Calculated properties

We ran PET-OMat-S (machine-learned potential) on the point defect Bi<sub>Ti</sub> in Ba<sub>3</sub>ScTi<sub>2</sub>O<sub>9</sub> (barium scandium titanium oxide) (P-3m1) (1/4 substitution) and found that its ΔE<sub>sub</sub> is 5.71 eV.

When the point defect Mo<sub>Pb</sub> in rocksalt PbSe (Fm-3m) (1/16 substitution) is calculated with PET-OMat-S (machine-learned potential), the ΔE<sub>sub</sub> is 2.39 eV.

We ran LDA on the point defect In<sub>Mg</sub> in intermetallic MgZnGaAl<sub>2</sub> (I4mm) (1/5 substitution) (remark: doubtful: it includes the strain energy of another functional's geometry) and found that its ΔE<sub>sub</sub> is 0.54 eV.

We ran optB86b-vdW on the point defect Ta<sub>Al</sub> (6-fold site) in intermetallic Cu<sub>2</sub>Al<sub>3</sub> (P-3m1) (1/27 substitution) (remark: doubtful: it includes the strain energy of another functional's geometry) and found that its ΔE<sub>sub</sub> is 1.90 eV.

When the point defect C<sub>N</sub> (next to 3 Hf and 3 Zr) in Hf<sub>3</sub>Zr<sub>4</sub>TiN<sub>8</sub> (hafnium zirconium titanium nitride) (R-3m) (1/16 substitution) is calculated with PBEsol, the ΔE<sub>sub</sub> is 1.71 eV.

When Si substituting for In in Mg2AgInSe4 (I-42m) (1 in 5) is calculated with HSE06, the ΔE<sub>sub</sub> is 2.15 eV.

We ran PBEsol on the point defect Ga<sub>In</sub> in intermetallic Mg<sub>2</sub>NbRh<sub>4</sub>In (P4/mmm) (1/4 substitution) and found that its ΔE<sub>sub</sub> is -0.43 eV.

We ran r2SCAN+rVV10 on the point defect Al<sub>Se</sub> in beta-InSe (1/16 substitution) and found that its ΔE<sub>sub</sub> is 3.66 eV.

When the point defect Pb<sub>Sn</sub> (next to 2 Ge and 2 Si) in Ge<sub>4</sub>SiSn (P1) (1/4 substitution) is calculated with r2SCAN, the ΔE<sub>sub</sub> is 0.58 eV.

We ran r2SCAN on the point defect Se<sub>P</sub> in P<sub>2</sub>S<sub>4</sub>Zr<sub>5</sub> (R-3m) (1/6 substitution) (remark: doubtful: it includes the strain energy of another functional's geometry) and found that its ΔE<sub>sub</sub> is 0.42 eV.

We ran PBEsol on the point defect Li<sub>Zn</sub> in intermetallic MgZnSn (Cmc2<sub>1</sub>) (1/8 substitution) and found that its ΔE<sub>sub</sub> is -0.44 eV.

When the point defect Se<sub>Sb</sub> (next to 3 Cd and 1 Sb) in Cd<sub>3</sub>Tl<sub>2</sub>Sb<sub>3</sub> (cadmium thallium antimonide) (P-1) (1/12 substitution) is calculated with PBEsol, the ΔE<sub>sub</sub> is -0.31 eV.

We ran SCAN+rVV10 on As substituting for Se in BaAg2SiSe2Te2 (C2) (1 in 8) (remark: doubtful: it includes the strain energy of another functional's geometry) and found that its ΔE<sub>sub</sub> is 1.40 eV.

We ran vdW-DF on the point defect Zn<sub>Ga</sub> in intermetallic YRhGa (Pnma) (1/8 substitution) (remark: doubtful: it includes the strain energy of another functional's geometry) and found that its ΔE<sub>sub</sub> is 0.13 eV.

We ran r2SCAN on the point defect Fe<sub>Ge</sub> in Cu<sub>2</sub>GeTe<sub>4</sub>Zn (I-4) (1/4 substitution) and found that its ΔE<sub>sub</sub> is 0.32 eV.

We ran PET-OMat-S (machine-learned potential) on the point defect Cd<sub>Sc</sub> in intermetallic Sc<sub>2</sub>WRh<sub>9</sub> (P4/mmm) (1/8 substitution) and found that its ΔE<sub>sub</sub> is 2.81 eV.